DFT (PBEsol) gives a neutral platinum monovacancy (site 1 of 4) in Sr3YPt8 [Cm, no. 8] (36-atom simulation cell, with respect to the elemental phases) a ΔEf of 2.34 eV.
optPBE-vdW gives zirconium substituting for calcium in CaAgZn4 [F-43m, no. 216] (1 out of 4) (remark: doubtful: it includes the strain energy of another functional's geometry) an energy of substitution of 0.61 eV.
r²SCAN+rVV10 predicts that the (110) surface of WCoPt [Imm2, no. 44] (10.9-Å-thick slab) has an electronic DOS in a window of about ±0.2 eV centered on the Fermi energy of 0.859 states/eV per atom.
r²SCAN+D3(BJ) gives lutetium substituting for tin in CdI2-type stannic selenide (1 out of 9) an energy of substitution of -2.71 eV.
rMS-RPBEl predicts that TaWMo2Se8 [Imm2] has an electronic DOS in a window of about ±0.4 eV centered on the Fermi energy of 0.271 states/eV per atom.
DFT (PBEsol) predicts that the (100) surface of ZrIrP [Pnma, no. 62] (13.0-Å-thick slab) has an electronic DOS in a window of about ±0.2 eV centered on the Fermi energy of 0.388 states/eV per atom.
HSE12 gives V2CdBr6 [C2/m] (remark: not the ground state; doubtful) a hole effective mass (harmonic mean over directions) of 4.277 m0.
r²SCAN+D3(BJ) gives a neutral sulfur monovacancy (site 4 of 5) in ordered TiMoS2.5Se1.5 [P3m1, no. 156] (36-atom simulation cell, with respect to the elemental phases) a ΔEf of 3.63 eV.
DFT (r2SCAN) predicts that molybdenum substituting for nickel in CsCl-type nickel monoaluminide (1 out of 16) has an electronic DOS in a window of about ±0.4 eV centered on the Fermi energy of 0.473 states/eV per atom.
hybrid DFT (HSE06) gives AgAuPdSn [P3m1, no. 156] a theoretical band-gap energy of 0.00 eV.
HSE12 predicts that a neutral rhodium antisite on the uranium site (next to 12 Si) in U2RhSi3 [P6/mmm, no. 191] (calculated in a cell of 36 atoms) has an electronic DOS in a window of about ±0.4 eV centered on the Fermi energy of 0.415 states/eV per atom, a spin polarization P close to the Fermi level of 4.73 %, a net spin magnetization integrated over the cell of 23.89 μB and a maximum local spin moment of 2.157 μB.
DFT (PBEsol) predicts that silicon substituting for indium (site 4 of 5) in In5GaTe4Se2 [P3m1, no. 156] (1 out of 15) has an electronic DOS in a window of about ±0.4 eV centered on the Fermi energy of 0.422 states/eV per atom.